DFT results

beta-Ga2O3 in C2/m, complex of a Be-on-Ga substitution and a Ga vacancy, charge -1, spin 1/2, on the Ga site with 4 O at a mean 1.84 Å and the Ga site with 6 O at a mean 2.00 Å, about C1 symmetry, nucleus: Ga with 5 O at 1.86 to 2.05 Å, 2.72 Å from the atom with the most spin | hybrid DFT (HSE06) (remark: this charge is never the stable one; the ground state is unsure) | e²qQ/h for ⁶⁹Ga: 17.8 MHz | nuclear quadrupole coupling asymmetry η: 0.82 | net unpaired spin inside the atomic Voronoi polyhedron: 0.002 electrons | Ns↑ − Ns↓ in the atom's PAW sphere: -0.001 electrons | d-orbital spin population in the atom's PAW sphere: 0.001 electrons
wurtzite GaN in P63mc, complex of a Mg-on-Ga substitution and a Mn-on-Ga substitution, charge -1, spin 2, about Cs symmetry, nucleus: Ga with 4 N at 1.92 to 1.96 Å, 3.18 Å from the atom with the most spin, mean of 2 alike | PBEsol on HSE06 geometries | e²qQ/h for ⁶⁹Ga: -6.44 MHz | net unpaired spin inside the atomic Voronoi polyhedron: 0.019 electrons